Computed values

compound, space group, system, method, remark, ⁹¹Zr anisotropic hyperfine coupling constant b (A∥ = a + 2b) [MHz]
ZrHfO₄, #7, "(Hᵢ + La_Hf) complex, polar orthorhombic phase, Hf and Zr in alternate (001) planes, charge +1, spin 1/2, about C1 symmetry, nucleus: Zr with 7 O at 2.02 to 2.30 Å, 4.01 Å from the atom with the most spin", r²SCAN on HSE06 geometries, "a lower, rearranged state exists; the isotropic part lacks core polarization; in a test radical the isotropic part was over 25% off the all-electron value", -5.73
monoclinic ZrO2, P21/c, "Cl on O's site next to Mg on Zr's site, charge 0, spin 1/2, on the O site with 3 Zr at a mean 2.09 Å, about C1 symmetry, nucleus: Zr with 7 O at 2.05 to 2.33 Å, 2.15 Å from the atom with the most spin", PBEsol on HSE06 geometries, this charge is never the stable one; the isotropic part lacks core polarization, 0.28